We ran r²SCAN on NbHfC (space group Pmn21) and found that its mean Bader basin volume (Hf) is 15.2 Å³, its mean Bader basin volume (Nb) is 17.2 Å³ and its mean Bader basin volume (C) is 13.1 Å³.
We ran r²SCAN on Co4V3B7 (space group Cmcm) and found that its resistivity times mean free path along worst axis is 38.8 ×10⁻¹⁶ Ω m² and its spin polarisation of current is 26 %.
When Sr2Pt2Au (space group Immm) is calculated with r²SCAN, the resistivity times mean free path along worst axis is 35.4 ×10⁻¹⁶ Ω m².
When IrRhVMg (space group F-43m) is calculated with r²SCAN, the unscreened plasma energy of free electrons is 2.41 eV, the lowest plasmon is 17.25 eV, the sunlight absorbed by an opaque piece is 41 %, the daylight through a 10 nm film is 17 % and the mean interband ε2 from 800 to 2500 nm is 41.
We ran r2SCAN shifted to the HSE06 gap + SOC on ordered Cs0.25Na0.75I (space group Cmmm) and found that its onset of direct absorption at 1 per μm is 4.10 eV, its calculated onset above band gap is 0.06 eV, its onset of direct absorption at 10 per μm is 5.30 eV, its direct absorption at 589 nm is 0.00 per μm and its efficiency of an ideal solar cell 0.5 μm thick by direct absorption is 0.0 %.
When Gd4Te3Se4 (space group C2/m) is calculated with r2SCAN+rVV10, the mean Bader basin volume (Gd) is 17.8 Å³, the mean Bader basin volume (Te) is 43.2 Å³ and the mean Bader basin volume (Se) is 33.3 Å³.
We ran r²SCAN on AuLiK3O4 (space group C2/c) and found that its magnetic moment is 0.1 μB per atom.
When KLiZrCl6 (space group P-31c) is calculated with r2SCAN+rVV10, the energy above hull is 15 meV/atom, the cohesive energy is 4.05 eV/atom and the density is 2.37 g/cm³.
When InMoRh2 (space group P4/mmm) is calculated with r²SCAN, the unscreened plasma energy of free electrons is 5.65 eV, the lowest plasmon is 11.93 eV, the plasmonic quality −ε1/ε2 at 633 nm is 0.07, the sunlight absorbed by an opaque piece is 36 %, the daylight through a 10 nm film is 17 % and the width of hyperbolic range is 0.00 eV.
We ran r2SCAN + SOC on RhNiFe4 (space group C2/m) and found that its magnetic anisotropy constant is 0.35 MJ/m³, its magnetic anisotropy energy is 0.032 meV per magnetic atom, its magnetic anisotropy field is 0.41 T, its magnetic hardness parameter is 0.31, its bound on the energy product is 570 kJ/m³ and its spin magnetisation is 2.15 T.
When RuCoLiF6 (space group P-31c) is calculated with r2SCAN+U, the volume is 11 Å³ per atom.
We ran r²SCAN on Sn6GaIn8 (space group R-3) and found that its mean Bader charge (In) is 0.09 e, its mean Bader charge (Ga) is -0.16 e and its mean Bader charge (Sn) is -0.10 e.
We ran r²SCAN on AuAgCa2P2 (space group P-6m2) and found that its mean Bader charge (Ca) is 1.47 e, its mean Bader charge (Ag) is -0.24 e, its mean Bader charge (Au) is -0.66 e and its mean Bader charge (P) is -1.02 e.
When TiTl2Ge3O9 (space group P63/m) is calculated with r²SCAN, the hole mass (in the ab plane) is 0.94 m_e and the hole mass (along c) is 3.1 m_e.
We ran r²SCAN on InZn4Pd5 (space group P4/mmm) and found that its nearest neighbours (Pd–Zn) is 2.62 Å and its nearest neighbours (Pd–In) is 2.84 Å.
We ran r2SCAN+rVV10 on C32H22CuF2N6S4 (space group C2/m) and found that its field gradient Vzz (Cu) is 3.80 ×10²¹ V/m², its field gradient's asymmetry (Cu) is 0.54, its quadrupole coupling size (Cu) is 20.2 MHz, its highest NQR line (Cu) is 10.6 MHz, its field gradient Vzz (S) is 18.8 ×10²¹ V/m² and its field gradient's asymmetry (S) is 0.22.